First-principles data

## Ti4CoCu3 in #107, (100) face, 4.3 Å film
PET-OMat-S (machine-learned potential) results
γ_surf: 1.69 J/m2

## CoNi4 in #87, (001) face, 6.9 Å film
HSE results
computed energy gap: 0.00 eV

## FeNi5 in #123
SOGGA results
magnetic moment: 0.94 μB/atom

## Nb2RuIr3 in #10
vdW-DF results
density of states N(E) averaged over approximately EF ± 0.4 eV: 0.564 states/eV per atom

## WMo2S6, sheet
HSE03 results
ionization energy: 6.22 eV

## SrMgSi in #62, (100) face, 7.7 Å film
HSE results
electron affinity (EA): 3.15 eV

## ZrCu2Zn in #225, (110) face, 8.7 Å film
MS1 results
electron work function: 3.83 eV

## Ti3Ta2NbRu6 in #99, neutral vacancy on the Ru sublattice (next to 2 Nb and 6 Ti), 24-atom cell
r²SCAN results
density of states N(E) averaged over approximately EF ± 0.4 eV: 0.678 states/eV per atom